Computed values

AlIn3As4(331) (#215) by r2SCAN (remark: may be polar) => surface energy σ 0.82 J/m²
Nd2O2Se (#164) by r2SCAN => high-frequency dielectric constant 5.20, frequency of the softest optical mode at the Brillouin-zone center 106 1/cm, highest zone-centre phonon wavenumber with the longitudinal-optical (LO) correction 535 1/cm